Calculated properties

[r2SCAN+U] SrCaMnO4 in I4mm: net magnetic moment μ = 0.0 μB per atom
[r²SCAN] Ag2Zn8Al3 in P2/m: number of 4d electrons per silver atom in filled states = 9.8, centre of gravity of the occupied Ag 4d states with respect to the Fermi energy = -5.80 eV, number of 3d electrons per zinc atom in filled states = 10, centre of gravity of the occupied Zn 3d states with respect to the Fermi energy = -7.92 eV, number of 3p electrons per aluminum atom in filled states = 3.0, centre of gravity of the occupied Al 3p states with respect to the Fermi energy = -4.18 eV
[r2SCAN+rVV10] Fr3Rb2AuSb2 in R-3m: hole eff. mass (ab plane) = 1.2 m_e, hole effective mass along c = 1.0 m_e
[r²SCAN] LaSc2Pd3 in P4/mmm: reflectance at 450 nm = 40 %, reflectance at 550 nm = 48 %, reflectance at 633 nm = 58 %, reflectance at 650 nm = 59 %